Simulation summary

When a Zr_Zn center in ZnTe is calculated with HSE06, the dNN(Zr–Zn) at q = -1 is 2.82 Å and the off-centre displacement of the Zr atom at charge -1 is 2.57 Å.

When CH3Cl* on Mo(111) is calculated with detailed balance with unit sticking on r2SCAN+rVV10//rev-vdW-DF2 (remark: the same calculation in rev-vdW-DF2 missed its lab check on binding energies), the log10 of the rate constant for desorption in s⁻¹ at 200 °C is 7.8, the log10 of the rate constant for desorption in s⁻¹ at 300 °C is 8.9 and the log10 of the rate constant for desorption in s⁻¹ at 400 °C is 9.7.

When the reaction Ti(CH3CH(CH3)O)2* → Ti(CH3CH(CH3)O)(CH3C(CH3)O)* + H* on Si-terminated C54-TiSi2(111) is calculated with optB88-vdW//rev-vdW-DF2 (remark: this method puts whole depositions too far uphill), the reaction energy with each species adsorbed separately is 0.45 eV.

We ran PBEsol on the band of the bend of SiH bonded to three Si (mixed with the wag of PH2 bonded to Si; 7 modes per cell) at the reacting site after the step PH3(g) → PH2* + H* (at two bonded surface atoms (bare Si and bare Si)) on otherwise H-passivated (110) surface of Si (A_cell = 1.3 nm²) (remark: not checked against measurements; the product may have lower forms; rough, from few k-points) and found that its IR intensity per cell summed over both in-plane directions is 1700 km/mol.

We ran rev-vdW-DF2 on the band of the antisymmetric Si-N stretch of NH bonded to two Si (mixed with the bend of NH bonded to two Si; one mode per cell) at the reacting site after the step N-H* + MoCl5 → N-MoCl4* + HCl on β-Si3N4(0001) with 6.0 NH2 and 6.0 NH per nm² (1.5 nm² cell) (remark: such values missed their lab check in r2SCAN+rVV10; the product may have lower forms; less sure, as it couples to atoms that were held) and found that its harmonic frequency is 912 cm⁻¹.

We ran r2SCAN with HSE06 band edges + a polaron self-interaction correction on a P_Si center in tetragonal ZrSiO4 (I4_1/amd) (remark: a charge may not be stable; such peaks were too low in GaN; this method missed its lab check on levels) and found that its photoluminescence peak energy for radiative recombination of a valence-band hole with the defect in charge state 0 is 4.71 eV.

We ran r2SCAN on HSE06 geometries on a Cu_In center in bixbyite In2O3 (charge 0, spin 1, on the In site with 6 O at a mean 2.18 Å, about S6 symmetry, nucleus: In with 6 O at 2.13 to 2.24 Å, 3.81 Å from the atom with the most spin, mean of 6 alike) and found that its atomic spin population (Voronoi partitioning) is 0.002 electrons.

We ran RPBE + defect scattering theory on Co on Si's site in MoSi2 (I4/mmm) (remark: not checked against measurements; only the initial slope, as a whole at.% may add far less; may not be converged with the cell's size) and found that its Δρ0,avg/c in the dilute limit is 69.1 μΩ cm per at.%.

We ran PBEsol on HSE06 geometries on B on Si's site next to F on O's site in alpha-quartz SiO2 (P3221) (charge -1, spin 1/2, about C1 symmetry, nucleus: O with 2 Si at 1.60 to 1.65 Å, 1.65 Å from the atom with the most spin, the lower in isotropic coupling's size of 2 such) (remark: this charge is never the stable one) and found that its Fermi contact hyperfine coupling a_iso of ¹⁷O is -55.2 MHz, its ¹⁷O axial hyperfine parameter b with A∥ = a + 2b is -6.07 MHz, its quadrupolar coupling constant χ of oxygen-17 is -5.35 MHz and its atomic spin population (Voronoi partitioning) is 0.042 electrons.

We ran r2SCAN ΔSCF on r2SCAN+rVV10 geometries on a surface N atom (bonded to 5 Ti, and to Hf of the adsorbate; 0.2 Å above the adsorbate-free surface's top heavy atom) beside intact adsorbed HfI4 on clean TiN(100) slab (coverage 0.86 × 10¹⁴ cm⁻²) (remark: its lab check passed, but had no case like this) and found that its N 1s binding energy (referenced to the Fermi level, calibrated to one measured line) is 397.66 eV, its ΔBE(N 1s) vs. the substrate peak is 0.44 eV, its initial-state contribution to the N 1s core-level shift relative to the substrate peak is 0.39 eV and its core-hole screening contribution to the N 1s BE shift relative to the substrate signal is 0.05 eV.

We ran r2SCAN on the H_i-W_Hf associate in monoclinic HfO2 (charge -1, C1 symmetry, atom: the defect's H, with 1 W as neighbours) and found that its largest principal self-force constant with all other atoms frozen is 17.8 eV/Å², its intermediate principal value of the onsite force-constant tensor Φii (all other atoms clamped) is 5.35 eV/Å², its on-site force constant along the softest direction (all other atoms fixed) is 1.97 eV/Å² and its harmonic ZPE(H) − ZPE(D) is 74 meV.

We ran detailed balance with unit sticking on rev-vdW-DF2 on HiPr-amd adsorbed on Si-terminated NiSi2(111) (HiPr-amd: N,N'-diisopropylacetamidine) (remark: this method missed its lab check on binding energies) and found that its log10 of the rate constant for desorption in s⁻¹ at 200 °C is 5.1, its log10 of the rate constant for desorption in s⁻¹ at 300 °C is 7.5 and its log10 of the rate constant for desorption in s⁻¹ at 400 °C is 9.2.

We ran HSE06 on V_O + 2 F near the a-HfO2/a-InGaZn4O7 interface (at a depth of 0.6 Å in amorphous InGaZn4O7 from interface 1) (remark: one site in one model; a nearby site is lower; a lower state of another sort isn't counted; includes a wider rearrangement of the stack; a lower structure may be missing; not checked against measurements) and found that its energy of reaction for passivation, atoms referenced to F2 molecules, Fermi energy at midgap of a-InGaZn4O7 (negative = exothermic) is -5.01 eV and its energy change on passivating with 2 HF and liberating H2 (negative if exothermic), EF at mid-gap of amorphous InGaZn4O7 is 0.80 eV.

We ran transition-state theory on HSE06-D3(BJ)//r2SCAN+rVV10 on H2 adsorbed on hydroxylated monoclinic ZrO2(-111), with 4.5 bridging OH per nm², carrying the product of MoCl5 → MoCl4* + Cl* (1.33 nm² supercell, gas pressure 10 Pa) (remark: not checked against measurements; the precursor's own reaction is doubtful; the reference surface relaxed to a lower form) and found that its log10(equilibrium coverage) of the molecularly adsorbed species at 250 °C, as a fraction of sites and with reactions neglected is -7.6.

We ran ωB97X-D3(BJ) on gaseous BCl2(dmp) (name: dichloro(3-dimethylaminopropyl)borane) and found that its net Hirshfeld charge on the B atom is 0.07 e, its Hirshfeld charge on each Cl atom is -0.18 e and its Hirshfeld charge on the 3-dimethylaminopropyl ligand is 0.29 e.

We ran rev-vdW-DF2 on gaseous Mo2F8O2, the dimer of MoOF4 (from the crystal with space group P21/c, 8 formula units per primitive cell) and found that its magnitude of the molecular dipole is 0.00 D and its lowest ω_harm is 67 cm⁻¹.

We ran HSE06-D3(BJ)//r2SCAN+rVV10 on the reaction Y(NMe2)* + F* + Ga(NMe2)3(g) → Y(NMe2)2* + GaF(NMe2)2(g) at a top Y atom (originally bonded to 8 F) on (010) YF3 surface (A = 1.66 nm² per surface cell) (remark: not checked against measurements; a state may be metastable) and found that its ligand uptake energy (negative = exothermic) is 0.77 eV.

When the Se + Lu system (two neutral atoms in free space) (ΔE = E_pair − ΣE_atom, lowest electronic state identified) is calculated with scalar-relativistic CCSD(T) (remark: not checked against measurements; less sure, as one determinant describes the pair poorly), the potential energy of interaction with the atoms 1.3 Å apart is 51.62 eV.

When Si-doped polar orthorhombic (Pca2_1) HfO2 with Si on 3.12% of the cation sites and uncompensated vacancies on 1.56% of the O sites (stress-free, one Hf31SiO63 SQS, homogeneous ferroelectric reversal, oxygen shifting across the cation planes via the Pbcm phase) is calculated with PBEsol (remark: the same calculation in r2SCAN+rVV10 missed its lab check; real films switch at far lower fields), the intrinsic coercive field from the maximum slope of the switching path, forward is 18.8 MV/cm and the ideal coercive field from the steepest point of the switching energy profile, backward is 19.5 MV/cm.

We ran harmonic transition-state theory on r2SCAN+rVV10//rev-vdW-DF2 on the reaction Ir(EtCp)(chd)* + O* → Ir(cyclo[C(CHCH3)CHCHCHCH])(chd)* + OH* on Ir(211) (chd: 1,3-cyclohexadiene) (remark: the same calculation in rev-vdW-DF2 missed its lab check on barriers) and found that its 200 °C forward rate constant per site at unit coverages, log10(k/s⁻¹) is -7.5, its 300 °C forward rate constant per site at unit coverages, log10(k/s⁻¹) is -4.0, its 400 °C forward rate constant per site at unit coverages, log10(k/s⁻¹) is -1.4 and its log₁₀(k_−1/s⁻¹), reverse step, per site with θ = 1 for each reacting adsorbate, T = 300 °C is -12.7.

We ran ωB97M-V//ωB97X-D3(BJ) on the gas-phase dissociative electron attachment e⁻ + SiMeF3 → SiMeF2 + F⁻ (remark: not checked against measurements) and found that its minimum energy thermochemically required for the reaction at 0 K is 3.74 eV.

We ran RPBE//r2SCAN+rVV10 on the reaction NH3(g) → NH2* + H* (dissociative adsorption; NH2 goes to the Ga atom and H to the N atom) at two bonded surface atoms (bare Ga and bare N) on GaN(11-20) surface without adsorbates (lateral cell area of 1.14 nm²) (remark: not checked against measurements) and found that its ΔE_ads before reaction (negative if bound) is -1.08 eV and its E(product) − E(separated reactants) is -0.76 eV.

We ran r2SCAN with a full core hole on an O atom (of a hydroxyl; neighbours Zn at 2.07 Å (which has 4 O), In at 2.22 Å (5 O); H at 0.998 Å; 1.0 Å from the defect) at interstitial H (charge +1; as a hydroxyl; nearest metals Zn at 2.5 Å, In at 2.6 Å, Ga at 2.7 Å, In at 2.8 Å and Zn at 2.9 Å) in amorphous oxide with a metal composition of In:Ga:Zn = 1:1:4 (remark: such values missed their lab check; a learned potential made the glass) and found that its O K-edge XANES onset shift (same atom, with defect minus without) is 1.24 eV and its O K-edge XAS centroid shift vs. the same atom in the defect-free structure is 0.69 eV.

When the entrance-channel complex of Si(OCH3)3(CH2CH2CH3)(g) + SiH(OSiH3)3(g) → Si(OCH3)2(CH2CH2CH3)(Si(OSiH3)3)(g) + CH3OH(g) (singlet; second reactant: a molecular model of a hydride; surface modeled: silica) is calculated with r2SCAN-D4//ωB97X-D3(BJ) (remark: not checked against measurements), the ΔH_298 with respect to the isolated reactants is -33.9 kJ mol⁻¹.